formula  symmetry  system  method  remark  result
α-quartz SiO2(10-10) with 7.6 vicinal silanols per nm²  -  ordered monolayer of the silanetriol C8H20O3Si (O-H* + R-Si(OH)3 → O-Si(OH)2R* + H2O, R = octyl), areal density 3.82 nm⁻², 1-molecule supercell  rev-vdW-DF2  not checked against measurements; the silanes aren't cross-linked  grafting energy per molecule from the vapour onto the ungrafted surface (favourable when negative) -1.20 eV; area-normalised energy of reaction between the uncoated substrate and the vapour (negative when exothermic) -4.6 eV/nm²
Ru(0001), with a quarter layer of O in hcp hollows (2×2)  -  band of the skeletal bend at CH bonded to two C and Pt (mixed with the rock of CH2 bonded to C and Ru; antisymmetric Pt-C stretch of CH3 bonded to Pt; one mode per cell) at the reacting site after the step Pt(MeCp)Me3 → C9H15Pt* + H* (Pt(MeCp)Me3 dissociates at a C-H bond of the ring's methyl), computational cell 1.0 nm² in area  r2SCAN+rVV10  such values missed their lab check in r2SCAN+rVV10; the product may have lower forms  harmonic frequency 578 cm^-1
Al8SbAs7  F-43m  S_As defect, ordered alloy, 24g Wyckoff site, 4-fold Al coordination, average bond length 2.47 Å  HSE06 + a hydrogenic model with r2SCAN's band mass  this method missed its lab check  (1+/0) donor level above the valence band 1.63 eV; (1+/0) donor level below the conduction band 0.03 eV
rock salt MgO  -  Ga_Mg–Ga_Mg center, defect charge -1, spin quantum number 1/2, local symmetry approx. C2h  r2SCAN on HSE06 geometries  this charge is never the stable one  N↑ − N↓ summed over all Ga atoms 0.52 electrons; N↑ − N↓ summed over all Mg atoms 0.03 electrons; N↑ − N↓ summed over all O atoms 0.46 electrons
an extra Sn atom in amorphous Ni50Ta50  -  relaxed from the largest voids, mean over sites  PBEsol on r2SCAN geometries  the same calculation in r2SCAN missed its lab check; a learned potential made the glass; some hops end in hardly any well; single hops understate the barrier to diffusion  E_m of the easiest single hop 1.69 eV
SiO2/4H-SiC (polar faces)  -  O atom (bonded to 2 Si at 1.60 to 1.70 Å with an angle of 155°; 3.1 Å from the defect's centre; 1.0 Å into the amorphous SiO2 from the interface at the Si face (0001) of 4H-SiC) at an O vacancy with added F (charge -1; 0.8 Å into the amorphous SiO2 from the interface at the Si face (0001) of 4H-SiC) in a stack  HSE06 ΔSCF  atoms' shifts narrowly missed their lab check; one small model of the interface; the passivant doesn't stay bonded at the defect  O 1s core-level shift with respect to the mean binding energy in the interior of a-SiO2 without the defect -1.74 eV
anatase TiO2 (I41/amd) with Ce on 6.25% of the Ti sites (1.8×10²¹ cm⁻³)  -  periodic array of neutral dopants, at the undoped r2SCAN lattice, no spin-orbit coupling  HSE06 on r2SCAN geometries  not checked against measurements; other states lie between the host-like edges  computed E_LUMO − E_HOMO of the doped cell over the sampled k-points 3.577 eV
H interstitial in amorphous In-Sn-O (In:Sn = 1:1)  -  -  HSE06 (relaxed in HSE06)  a learned potential made the glass; not checked against measurements  site-to-site spread (SD) of the lowest single-hop O–O proton transfer barrier, q = +1 0.37 eV
S vacancy with added F near the interface of h-BN on monolayer MoS2  -  1.5 Å from interface 1, on the MoS2 monolayer side  HSE06+D3(BJ)  one site in one model; the defect moves or rebonds away from this site; includes a wider rearrangement of the stack; not checked against measurements  F binding energy at fixed charge state q = +1 (free-atom reference, positive = bound) 5.43 eV; F binding energy at fixed charge state q = 0 (free-atom reference, positive = bound) 4.31 eV; binding energy (positive if bound) relative to a free F atom, Fermi level at the VBM of monolayer MoS2 5.43 eV; E_bind (free F atom reference, >0 = bound), E_F at midgap of single-layer MoS2 4.44 eV
amorphous In-Ga-Zn-O (In:Ga:Zn = 3:2:1)  -  O atom (bonded to 2 In and 1 Ga; 3.78 Å from the defect) at interstitial H (charge +1; as a hydroxyl; nearest metals In at 2.6 Å, In at 2.6 Å, Ga at 2.6 Å, Ga at 2.7 Å and In at 3.0 Å)  DFT (r2SCAN)  such values missed their lab check; a learned potential made the glass; the sign means little, as η is near 1  ¹⁷O quadrupole coupling C_Q (eQV_zz/h) -3.57 MHz; electric field gradient asymmetry parameter 0.97
V_O with NH added near the interface of m-HfO2(001) on a-SiO2  -  interface 1, 0.2 Å deep in the monoclinic HfO2  TASK  one site in one model; shallow levels aren't counted  stable charge q for E_F at the VBM of monoclinic HfO2 2 e; lowest-energy charge state with E_F at the CBM of monoclinic HfO2 0.00 e
the reaction Hf(NH3)CpCl2* → HfCpCl2* + NH3* on Hf/N-terminated HfN(100)  -  -  harmonic transition-state theory on optB88-vdW//rev-vdW-DF2  the same calculation in rev-vdW-DF2 missed its lab check on barriers  200 °C forward rate constant, log10(k/s⁻¹) 12.0; 300 °C forward rate constant, log10(k/s⁻¹) 12.3; 400 °C forward rate constant, log10(k/s⁻¹) 12.4; log₁₀(k_−1/s⁻¹), reverse step, per site with θ = 1 for each reacting adsorbate, T = 300 °C 4.7
Ru(CH3)Cl(CO)3 adsorbed on Al/Ru-terminated RuAl(110)  -  -  rev-vdW-DF2  this method missed its lab check  formation energy relative to Ru(s), CH4(g), H2O(g), HCl(g) and H2(g) 2.15 eV
CF3CHO adsorbed on the Ir(111) surface precovered with 3.9 × 10^14 N atoms/cm²  -  slab area 1.03 × 10⁻¹⁴ cm² per cell  rev-vdW-DF2  -  net Bader charge of the adsorbate -0.53 e; adsorbate-induced work function change 0.35 eV; largest harmonic frequency of the adsorbed species 2812 cm^-1
SiCl2N(CH3)2(ads) → SiClN(CH3)2(ads) + Cl(ads) on CoSi2(110) with mixed Co/Si termination  -  -  r2SCAN+rVV10//rev-vdW-DF2  not checked against measurements  energy of reaction with all species adsorbed separately 0.08 eV
atomic I adsorbed on Al-terminated Al3Ti(110) precovered with 10.7 C per nm²  -  1.4 nm² cell  RPBE//rev-vdW-DF2  the same calculation in rev-vdW-DF2 missed its lab check on clean surfaces; the surface itself rearranges; the layer rearranges into a lower form than its reference; the layer has a lower arrangement that the search missed; may include a further rebuilding of the surface  surface binding energy of the adsorbate, E_b (negative if bound) -3.25 eV
clean niobium (110) surface  -  ordered monolayer of the carboxylic acid C9H18O2 (R-COOH → RCOO* + ½ H2, R = octyl), areal density 3.72 nm⁻², 2-molecule supercell  rev-vdW-DF2  this kind of calculation missed its lab check; such tilts were far too large; a carboxylate has bent over, and binds through its carbon too  average tail tilt angle from the surface normal 49.5 deg
Cu2O  Pn-3m  interstitial H, net spin 1 μB at charge 0 and 0 μB at charge -1, in a metastable form at charge 0  HISS  such values missed their lab check  vertical emission energy for radiative capture of an electron by the defect in charge state 0 1.16 eV; vertical photoionization energy for electron emission from charge state -1 2.03 eV; photon energy of vertical emission on hole capture at charge -1, if radiative 0.83 eV; vertical photoionization energy for hole emission from charge state 0 1.69 eV
TiSi2  Cmcm  Re_Si defect, most stable of the symmetry-inequivalent sites, chemical-potential limits from the pure elements or the onset of spontaneous vacancies, other compounds neglected  RPBE on r2SCAN geometries  not checked against measurements  solution energy of Re under Ti-rich conditions, relative to bulk Re 0.49 eV; solution energy of Re under Si-rich conditions, relative to bulk Re 1.18 eV
amorphous Ga-Zn oxide (Ga:Zn = 5:1)  -  Zn atom (with a share of the trapped electrons; neighbours O at 1.93, 2.00 and 2.12 Å; nearest metal Ga at 2.58 Å; 1.67 Å from the defect) at an O vacancy with one H 2.4 Å away (charge -1; as H on metal; the missing O was bonded to 2 Ga and 1 Zn; the metals nearest to the vacant site are Ga at 1.5 Å, Zn at 1.7 Å, Ga at 2.1 Å, Ga at 2.6 Å and Ga at 2.9 Å)  DFT (r2SCAN)  such values missed their lab check; a learned potential made the glass; metals trap two of the electrons; the sign means little, as η is near 1  ⁶⁷Zn quadrupole coupling constant (C_Q) 12.9 MHz; electric field gradient asymmetry parameter 0.99
Al2Cu  I4/mcm  unsupported 0.8-nm-thick nanosheet with (100) faces, made, 8-layer slab, Al-terminated on both sides, outermost Al–Al interlayer spacing 1.09 Å before relaxation, ordered N adlayer on the top surface at 3.5 atoms/nm²  DFT (r2SCAN)  partly reconstructed from the ideal cut  DOS at E_F per conductor atom 0.372 states/(eV atom)
gas-phase dissociative electron attachment e⁻ + ScCl2(OtBu) → ScCl2 + OtBu⁻  -  -  B2GP-PLYP-D3(BJ)//ωB97X-D3(BJ)  not checked against measurements  thermochemical threshold E_th(0 K) 3.65 eV
gaseous Ag(dmae)  -  name: (2-dimethylaminoethoxo)silver  ωB97M-V//ωB97X-D3(BJ)  the ion is at best metastable  cation relaxation energy (E_relaxed − E_neutral geometry) -0.28 eV
aqueous cleavage of the B-O bond of B(OH)F-OSi(OH)3 (a cluster model of borosilicate glass) by HF2⁻ with NH4⁺  -  3 extra explicit H2O, [preassociated etchant] = 1 M, associative mechanism  PBE0-D3(BJ)/SMD//B3LYP-D4  this method missed its lab check; rough, as its top isn't a saddle  largest free energy barrier at 25 °C measured from the reactants or any preceding on- or off-pathway minimum 48.8 kJ mol⁻¹; log10 of the Eyring rate constant per bond (s⁻¹) at 25 °C and 1 M preassociated etchant 4.2
4H-SiC  -  O_C–Mg_Si center, 4H polytype, charge -1, spin 1/2, on the hexagonal site of C and the quasi-cubic site of Si, about Cs symmetry, nucleus: Si with 4 C at 1.88 to 1.90 Å, 2.72 Å from the atom with the most spin, mean of 2 alike  PBEsol on HSE06 geometries  -  Voronoi atomic spin population ρ 0.051 electrons
transition state of neutral hydrolysis of the Al-N bond in Al(OH)2(H2O)-NHAl(OH)2(H2O) (AlN cluster) in aqueous solution  -  3 further explicit waters, in pure water, hydrolysis; at this point: Al-N breaks  B3LYP-D4/C-PCM  -  imag. freq. (abs. value) 119 cm^-1
fluorinated monoclinic HfO2(001), with 7.6 bridging F per nm²  -  B atom (bonded to 4 H and B; 1.8 Å above the adsorbate-free surface's top heavy atom) of intact adsorbed B2H6, coverage 0.95 per nm²  HSE06 ΔSCF on r2SCAN+rVV10 geometries  its lab check passed, but had no case like this; one of several forms of this termination; the surface is metastable, as it has a lower form; at best metastable, as a reacted form is lower  B 1s BE (vs. E_vac of the adsorbate-free surface, one-point calibration to experiment) 196.35 eV
Si  Fd-3m  Pd substituting for Si at the 90° Shockley partial, Burgers vector 1/6⟨112⟩, line along ⟨110⟩, glide plane (111), core structure: glide set, with the double-period reconstruction, one defect per 15.4 Å of line  DFT (r2SCAN)  not checked against measurements  Fermi level above the bulk VBM at which the defect in the bulk changes between charge states +1 and 0 0.24 eV; Fermi level above the bulk VBM at which the defect in the bulk changes between charge states 0 and -1 0.66 eV
wurtzite AlN  P63mc  Be on Al's site next to C on N's site, charge +4, C1 symmetry, atom: the defect's Be, with 2 N and 1 C as neighbours  DFT (r2SCAN)  -  single-atom spring constant k_max along the stiffest direction with all other atoms clamped 25.7 eV/Å²; on-site IFC (intermediate axis, other atoms fixed) 14.6 eV/Å²; minimum principal value of the onsite force-constant tensor Φ_ii (all other atoms clamped) 7.14 eV/Å²
SiH3CH3 adsorbed on the Si-terminated Mo5Si3(110) surface  -  -  r2SCAN+rVV10//rev-vdW-DF2  the same calculation in rev-vdW-DF2 missed its lab check; some starts fell apart, so it may be short-lived  surface binding energy of the adsorbate, E_b (negative if bound) -1.38 eV; formation energy relative to CH4(g), SiH4(g) and H2(g) -1.12 eV
hexagonal La2O3  -  V_O–F_O center, charge -1, spin 1, on the O site with 6 La at a mean 2.73 Å and the O site with 4 La at a mean 2.39 Å, about Cs symmetry, nucleus: La with 6 O at 2.38 to 2.85 Å, 3.68 Å from the atom with the most spin  PBEsol on HSE06 geometries  hardly checked against measurements for such a metal; the orbital term is left out, and may be large; the isotropic part lacks core polarization  ¹³⁹La isotropic hyperfine coupling constant 29.4 MHz; lanthanum-139 axial hyperfine parameter b (with A∥ = a + 2b) 3.74 MHz
a-Al2O3/a-InGaZn4O7 stack  -  O atom (bonded to 1 H at 0.96 Å and 3 In at 2.20 to 2.40 Å; bonded to the added H; 2.5 Å into the amorphous InGaZn4O7 from the interface) at interstitial H (charge +1; 2.1 Å into the amorphous InGaZn4O7 from the interface) in a stack  HSE06 ΔSCF  atoms' shifts narrowly missed their lab check; one small model of the interface  O 1s core-level shift relative to the same atom in the defect-free structure 2.82 eV